Li2Al2SiGe3O12 (P1) (uniaxial [100] strain of +1.6%) was studied in DFT-PBE (remark: doubtful), where its hole mass (harmonic mean over directions) equals 2.801 m_e. Within LDA (VWN), HfZrS4 (P-3m1) (-0.8% uniaxial strain along [1-100]) is found to have a hole mass (harmonic mean over directions) of 0.589 m_e.